a-InGaZnO4 at a low density of 5.53 g/cm³, Zn atom (bonded to 5 O; 3.75 Å from the defect) at an O vacancy (charge +2; the missing O was bonded to 2 In, 1 Ga and 1 Zn; nearest metals Ga at 2.2 Å, In at 2.3 Å, In at 2.6 Å, Zn at 3.7 Å and Zn at 3.7 Å)
functional: r²SCAN
remark: not checked against measurements; a learned potential made the glass; includes a lasting rearrangement of the glass; without the cell's charged background, about 0.2 eV higher per unit of positive charge; with the core hole its sign may differ
initial-state zinc 1s core-electron binding energy minus its mean value in the film without defects: -0.85 eV
defect-induced initial-state shift in the Zn 1s binding energy of the same atom: -0.30 eV

free-standing α-Al2O3(11-20) slab (corundum, R-3c) with 6 cation layers, indexed on a 4.8 × 4.8 × 13.0 Å cell, with 2 NH3 taken up on each face per 36 Å² cell
functional: one-shot HSE06 on r²SCAN+rVV10 orbitals and geometries
remark: not checked against measurements; sensitive to the arrangement of H
Δ(E_vac − E_VBM) relative to the bare film (bulk VBM, mean of the two faces): -3.31 eV

SiH adlayer on Si-terminated NbSi2(10-12), 1.53 nm² cell
functional: RPBE//rev-vdW-DF2
remark: not checked against measurements
average formation energy per adsorbate at a coverage of 0.7 nm⁻², relative to gas-phase SiH4 and H2: -0.47 eV
average formation energy per adsorbate at a coverage of 2.0 nm⁻², relative to gas-phase SiH4 and H2: -0.53 eV
average formation energy per adsorbate at a coverage of 3.9 nm⁻², relative to gas-phase SiH4 and H2: -0.50 eV
average formation energy per adsorbate at a coverage of 5.9 nm⁻², relative to gas-phase SiH4 and H2: -0.38 eV
average formation energy per adsorbate at a coverage of 7.8 nm⁻², relative to gas-phase SiH4 and H2: -0.24 eV
average formation energy per adsorbate at a coverage of 9.8 nm⁻², relative to gas-phase SiH4 and H2: -0.14 eV

step MoH2* + H* → MoH* + H2* on Mo3Si(110) with Si termination
functional: harmonic transition-state theory on optB88-vdW//rev-vdW-DF2
remark: the same calculation in rev-vdW-DF2 missed its lab check on barriers
log10 of the forward rate coefficient in s⁻¹ per surface site at 200 °C, for unit coverages of the reactants: 11.8
log10 of the forward rate coefficient in s⁻¹ per surface site at 300 °C, for unit coverages of the reactants: 12.1
log10 of the forward rate coefficient in s⁻¹ per surface site at 400 °C, for unit coverages of the reactants: 12.3
log10 of the backward rate constant in site⁻¹ s⁻¹ at 300 °C and unit coverages: 11.7

the reaction SiF2I2* → SiFI2* + F* on Co/Si-terminated CoSi(100)
functional: rev-vdW-DF2
remark: not checked against measurements
surface reaction energy ΔE, each adsorbate in its own cell: -1.09 eV

Si-Sn bond breaking by OH⁻(aq) in SiGeSn modeled as a SiH2(OH)-SnH3 cluster, 3 further explicit waters, etchant at 1 mol/L, associative path
functional: PBE0-D3(BJ)/SMD//B3LYP-D4
remark: this method missed its lab check
Gibbs free energy barrier at 25 °C (largest rise from the reactants or any preceding minimum): 58.0 kJ/mol
base-10 logarithm of the per-bond Eyring rate in s⁻¹ at 25 °C and an etchant concentration of 1 mol L⁻¹: 2.6

the gas-phase reaction [BMe2(OAc)]2 → 2 BMe2(OAc)
functional: ωB97M(2)//PBE0-D3(BJ)
remark: not checked against measurements
dissociation enthalpy (T = 298 K): 53.9 kJ/mol

F-covered monoclinic ZrO2(-111), 18.0 F atoms/nm², ligand transfer F* + SiHCl(CH3)2 → Cl* + SiHF(CH3)2, which hands Cl to a top Zr atom (originally bonded to 5 F and 3 O), 1.33 nm² cell
functional: RPBE//r²SCAN+rVV10
remark: not checked against measurements; the starting site has a lower form; the surface is metastable, as it has a lower form
ΔE_ads before reaction (negative if bound): 0.42 eV
final-state energy before desorption, relative to the separated reactants: 1.82 eV

hydroxylated monoclinic HfO2(-111), with 2.3 terminal OH and 2.3 bridging OH per nm², C atom (bonded to H, 2 C and Hf; one of 8 alike) of intact adsorbed Hf(MeCp)2Me(OMe), coverage 0.76 per nm²
functional: r²SCAN ΔSCF on r²SCAN+rVV10 geometries
remark: its lab check passed, but had no case like this
C 1s XPS peak position on a binding-energy scale zeroed at the adsorbate-free surface's vacuum level and calibrated with one measured line: 289.55 eV

bare tetragonal SrTiO3(001), SrO-ended, surface Ti atom (bonded to 6 O; 1.9 Å below the surface's top heavy atom; one of 8 alike)
functional: PBEsol ΔSCF on r²SCAN+rVV10 geometries
remark: its lab check passed, but had no case like this; the real surface's full reconstruction is left out; its calibration, in a metal, may not carry over; less sure for a transition metal in a compound
Ti 2p3/2 BE (vs. E_vac, one-point calibration to experiment): 459.38 eV

gas-phase dissociative electron attachment e⁻ + SnCl3(NMe2) → SnCl2(NMe2) + Cl⁻
functional: PBE0-D3(BJ)//ωB97X-D3(BJ)
remark: not checked against measurements
thermodynamic energy threshold E_thr at 0 K: -0.34 eV

SiC/Ru(10-15)
functional: rev-vdW-DF2
remark: this method missed its lab check
ΔEf (vs. CH4(g), SiH4(g), H2(g)): -0.34 eV

H2O2 adsorbed on CH3-terminated Si(111), with one CH3 on each top Si atom, coverage 0.87 per nm², intact
functional: r²SCAN+rVV10
remark: at best metastable, as a reacted form is lower in r2SCAN+rVV10
surface deformation energy: 0.01 eV
adsorbate preparation energy: 0.00 eV
interaction energy between the deformed adsorbate and the deformed surface: -0.22 eV
ΔEc,nl on adsorption (nonlocal dispersion term): -0.09 eV
adsorption ΔZPE: 0.03 eV
highest adsorbate harmonic frequency: 3745 cm-1

isolated neutral K–Br atom pair, lowest electronic state found, relative to the separate atoms
functional: scalar-relativistic Hartree-Fock
remark: not checked against measurements
E_int at R = 1.8 Å: 7.711 eV
E_int at R = 2 Å: 2.359 eV
E_int at R = 2.2 Å: -0.554 eV
E_int at R = 2.4 Å: -2.040 eV

β-silicon nitride, vacancy-C pair (Vac_{N}–C_{Si}), in its lowest form at each charge
functional: r²SCAN
remark: not checked against measurements
lowest of the three principal elastic dipole components, charge +1, Fermi level pinned to the VBM (positive = lattice dilation): -24.3 eV
middle eigenvalue of the elastic dipole tensor, charge state +1, EF at the valence band maximum (positive for lattice expansion): -22.1 eV
highest principal component of the elastic dipole tensor, P_max (charge state +1, Fermi level at the valence band maximum, positive for expansion of the host): -2.3 eV

unfunctionalized Cu2O(111), ordered monolayer of the carboxylic acid C13H10O2 (R-COOH → RCOO* + H*, R = biphenyl-4-yl, H* on a surface anion), 3.23 molecules per nm², 1 per cell
functional: BEEF-vdW on rev-vdW-DF2 geometries
remark: not checked against measurements; a non-stoichiometric surface may be more stable; protons moved, so the layer isn't quite the equation's product; includes a rearrangement of the surface
reaction energy per molecule relative to the uncoated surface and gas-phase molecules (negative = favorable): -1.78 eV

Si(100)-(2×1), with one H on each dimer atom versus amorphous SiO2 with 4.1 OH per nm², initial uptake of tricarbonyl(trimethylenemethane)ruthenium after the inhibitor butylphosphonic acid (100 Pa; a full layer wherever it stays), precursor at 10 Pa
functional: transition-state theory on rev-vdW-DF2//r²SCAN+rVV10 (no better than guessing on published processes)
remark: this method missed its lab check on sticking probabilities; first steps on ideal surfaces, not a film's selectivity; one patch of a glass that a learned potential made; the reference surface relaxed to a lower form; the slab has a lower form; this approach missed its lab check on selectivity; uptake on H-terminated Si is rough; uptake on SiO2 may be too high
log10 of the uptake rate on hydrogen-terminated silicon relative to SiO2 at 150 °C: 4.8
log10 of the uptake rate on hydrogen-terminated silicon relative to SiO2 at 250 °C: 4.3

(2×2) phase of fcc-site O on Ir(111) at 1/4 ML coverage, O atom (in C6H15O3Si; bonded to C and Si, and to Ir of the surface) of reacted Si(OEt)4 (split into C6H15O3Si (on Ir and O) and C2H5O (on Ir)), coverage 0.98 per nm²
functional: PBEsol ΔSCF on r²SCAN+rVV10 geometries
remark: its lab check passed, but had no case like this; other products may be lower
O 1s binding energy (referenced to the Fermi level, calibrated to one measured line): 531.97 eV

a-SiO2 with 4.1 OH/nm², etch step (*O)3Si(OH) + HF(g) + H2O(g) → (*O)3SiF + H2O(g) + H2O(g) (HF replacing OH, with H2O as the proton's relay), at a site where one Si atom starts bonded to O at 1.60, O at 1.63, O at 1.64, O at 1.64 Å, 1.45 nm² cell
functional: transition-state theory on r²SCAN+rVV10
remark: this method missed its lab check on barriers; one patch of a glass that a learned potential made; one site of one small amorphous model; the products lie above the transition state; the surface is metastable, as it has a lower form
log10(k/s⁻¹) from the adsorbed state at 25 °C: -1.1
log10(k/s⁻¹) from the adsorbed state at 250 °C: 4.6
log10(k/s⁻¹) from the adsorbed state at 600 °C: 7.6

H diffusion into the Rh(110) surface, 1.6 H atoms/nm², from its most stable site on the surface to that up to 2.15 Å deep, no tunneling
functional: r²SCAN+rVV10 + harmonic transition-state theory on rescaled rev-vdW-DF2 geometries and vibrations
decadic logarithm of the 200 °C rate coefficient in s⁻¹: 4.6
decadic logarithm of the 300 °C rate coefficient in s⁻¹: 6.0
decadic logarithm of the 400 °C rate coefficient in s⁻¹: 7.0

amorphous In-Ga-Zn-O (In:Ga:Zn = 2:2:1), O atom (bonded to 2 In, 1 Ga and 1 Zn; 3.49 Å from the defect) at interstitial H (charge +1; as a hydroxyl; nearest metals In at 2.3 Å, Ga at 2.6 Å, In at 2.6 Å, In at 2.7 Å and Ga at 2.9 Å)
functional: r²SCAN
remark: not checked against measurements; a learned potential made the glass; without the cell's charged background, about 0.2 eV higher per unit of positive charge; with the core hole its sign may differ
initial-state oxygen 1s core-electron binding energy minus its mean value in the film without defects: -0.41 eV
defect-induced initial-state shift in the O 1s binding energy of the same atom: -0.02 eV

Si-N bond breaking by HF2⁻(aq) in SiCN modeled as a Si(NH2)3-N(CH3)2 cluster, 3 further explicit waters, etchant at 1 mol/L, associative path
functional: ωB97M-V/SMD//B3LYP-D4
remark: this method missed its lab check; ωB97M-V's Si-N barriers are far below those from measured etch rates
Gibbs free energy barrier at 25 °C (largest rise from the reactants or any preceding minimum): 21.0 kJ/mol
base-10 logarithm of the per-bond Eyring rate in s⁻¹ at 25 °C and an etchant concentration of 1 mol L⁻¹: 9.1
log_10 of the second-order transition-state theory rate constant per bond in M⁻¹ s⁻¹ (25 °C, dilute limit): 9.1

near-interfacial V_O defect with one Cl atom added, a-Al2O3 on a-InGaZnO4, 0.7 Å into the amorphous InGaZnO4 from interface 2
functional: HSE
remark: one site in one model; a lower structure may be missing; not checked against measurements
Cl binding energy with EF at the valence band edge of a-InGaZnO4 (free-atom reference, positive = bound): 0.63 eV
binding energy with respect to atomic Cl (positive = exothermic binding) at EF = EV + Eg/2 of amorphous InGaZnO4: 1.94 eV
binding energy of Cl relative to a free Cl atom (positive if bound), Fermi level at the CBM of amorphous InGaZnO4: 3.25 eV

Ge-Si bond breaking by OH⁻(aq) in SiGe modeled as a Ge(SiH3)2(OH)-SiH3 cluster, 3 further explicit waters, etchant at 1 mol/L, direct path with no adduct
functional: ωB97M-V/SMD//B3LYP-D4
remark: this method missed its lab check; the change with temperature is unreliable; ωB97M-V's barriers for Ge and SiGe are far above those from measured etch rates
Gibbs free energy barrier at 80 °C (largest rise from the reactants or any preceding minimum): 97.6 kJ/mol
base-10 logarithm of the per-bond Eyring rate in s⁻¹ at 80 °C and an etchant concentration of 1 mol L⁻¹: -1.6

gas-phase dissociative electron attachment e⁻ + GeCpMe3 → GeCpMe2 + CH3⁻
functional: B2GP-PLYP-D3(BJ)//ωB97X-D3(BJ)
remark: not checked against measurements
thermodynamic energy threshold E_thr at 0 K: 3.42 eV

Mo_Te in free-standing monolayer 2H-MoTe2
functional: r²SCAN+rVV10
most stable charge state for EF at midgap: 0.00 e

hydrogen-terminated Ge(111) surface, reaction SiH2Cl2(g) + H* → SiH2Cl* + HCl(g) (exchange with a surface group; the two bonds swap partners) at a surface Ge atom, 1.25 nm² cell
functional: RPBE//r²SCAN+rVV10
remark: not checked against measurements
adsorption energy of the reactant before it reacts (negative values mean binding): 0.20 eV
energy of reaction between isolated reactants and isolated products: 0.74 eV
product-complex energy relative to the separated reactants (products adsorbed, not yet desorbed): 0.77 eV
desorption energy E_des (gaseous product): -0.03 eV

Mo(NH)I3(a) + H(a) → Mo(NH)I2(a) + HI(a) step on a β-Mo2N(001) slab with both Mo and N in the terminating layer
functional: RPBE//rev-vdW-DF2
remark: the program warned about an electronic state; close to its periodic image, so may depend on the cell's size; only an estimate, as no saddle converged
E_act vs. separately adsorbed reactants: 2.42 eV

the Σ9 (110)/(-7-78)[1-10] asymmetric tilt grain boundary in bcc Mo
functional: RPBE
remark: not checked against measurements
separation work: 3.43 J/m2

ordinary Hf–O bond in the vicinity of the interface of amorphous HfO2 on amorphous Al2O3, 1.3 Å into the amorphous HfO2 from interface 1, total charge 0, reaction: Hf-O + H2 → Hf-H + H-O
functional: r²SCAN + harmonic transition-state theory
remark: one path at one site in one model; the bonds that change differ from those named; only H's modes are counted; no tunnelling; not checked against measurements
deuterium kinetic isotope effect (kH/kD) for the backward reaction at 125 °C: 3.0
deuterium kinetic isotope effect (kH/kD) for the backward reaction at 400 °C: 2.1

clean Si(001)-2x1 with its in-plane lattice constant changed by −3.0%, reaction Te (adatom) + Si (top layer) → Te (top layer) + Si (adatom) (an adatom's exchange into the top layer), 2.22 nm² cell
functional: transition-state theory on HSE06-D3(BJ)//r²SCAN+rVV10
remark: not checked against measurements
log10 k (k in s⁻¹) at 400 °C: -0.3
log10 k (k in s⁻¹) at 600 °C: 2.8
log10 k (k in s⁻¹) at 800 °C: 4.7
log10 k (k in s⁻¹) at 1000 °C: 6.0

O vacancy in the vicinity of the a-InGaZnO4/a-SiO2 interface (model no. 2), 5.7 Å into the amorphous SiO2 from interface 2, at a site bonded to 2 Si
functional: TASK
remark: one site in one model; the same calculation in HSE06 missed its lab check
(+2/0) charge transition level above the a-InGaZnO4 VBM: 1.92 eV